Computed values

At the HSE06 at r2SCAN's lattice level, a hydrogen–fluorine defect pair (H_i–F_i) in baddeleyite (ZrO2) (charge state +1, C1 symmetry) shows a H–O bond length at the defect of 0.969 Å, a d(H···O) from the defect H to the closest acceptor it faces of 1.842 Å and a defect bond length d_F-O (shortest) of 2.115 Å.

At the PBEsol at r2SCAN's lattice level, interstitial H next to interstitial O in HfZrO4 [Pc] (polar orthorhombic phase, Hf and Zr in alternate (001) planes, charge +1, at a 3-fold site of O, C1 symmetry) shows a H–O bond length at the defect of 0.987 Å, a d(H···O) from the defect H to the closest acceptor it faces of 2.087 Å and an O-O bond distance at the defect site of 1.442 Å.

According to r2SCAN, a hydrogen–zinc defect pair (H_i–Zn_In) in c-In2O3 (charge state 0, C1 symmetry) has a H–O bond length at the defect of 1.007 Å, a d(H···O) from the defect H to the closest acceptor it faces of 1.626 Å and a total spin moment m_spin of 0 μB.

At the HSE06 at r2SCAN's lattice level, an oxygen–hydrogen defect pair (O_i–H_i) in α-Al2O3 [R-3c, No. 167] (charge state +1, C1 symmetry) shows a length of the shortest H–O bond at the defect center in a supercell of 80 lattice sites with single-k-point sampling of 1.043 Å, a d(H···O) to the closest acceptor faced by the defect H (80-site supercell, 1 k-point) of 1.351 Å and a length of the O-H bond (the defect's 2nd shortest) calculated with one k-point in a cell of 80 lattice sites of 1.351 Å.

At the HSE06 at r2SCAN's lattice level, Be on Ga's site next to interstitial H in beta-Ga2O3 [C2/m] (charge 0, at a 4-fold site of Ga, Cs symmetry) shows a H–O bond length at the defect of 0.965 Å, a d(H···O) from the defect H to the closest acceptor it faces of 2.277 Å and an average Be–O bond length over 2 bonds to the defect Be of 1.603 Å.

According to HSE06 at r2SCAN's lattice, interstitial F next to interstitial H in monoclinic HfO2 [P21/c] (charge +1, C1 symmetry) has a H–O bond length at the defect of 0.969 Å, a d(H···O) from the defect H to the closest acceptor it faces of 1.829 Å and a defect bond length d_F-O (shortest) of 2.112 Å.

At the r2SCAN level, the hydrogen interstitial (H_i) in ZnO (defect charge +1, point group C3v) shows a H–O bond length at the defect of 0.966 Å and a total spin moment m_spin of 0 μB.

At the PBEsol at r2SCAN's lattice level, a vacancy of Si next to interstitial H in alpha-quartz SiO2 [P3221] (charge -1, C1 symmetry) (remark: may depend on the cell's size and k-points) shows a H–O bond length at the defect of 1.169 Å, a d(H···O) from the defect H to the closest acceptor it faces of 1.255 Å and an O-O bond distance at the defect site of 1.471 Å.

According to RPBE at r2SCAN's lattice, B on Mg's site next to interstitial H in MgO [Fm-3m] (charge +2, Cs symmetry) has a H–O bond length at the defect of 0.983 Å, a d(H···O) from the defect H to the closest acceptor it faces of 2.269 Å and an average B–O bond length over 3 bonds to the defect B of 1.411 Å.

At the HSE06 at r2SCAN's lattice level, a hydrogen–boron defect pair (H_i–B_Si) in hafnon (HfSiO4) (charge state 0, C1 symmetry) shows a H–O bond length at the defect of 0.966 Å, a d(H···O) from the defect H to the closest acceptor it faces of 2.177 Å and an average B–O bond length over 3 bonds to the defect B of 1.394 Å.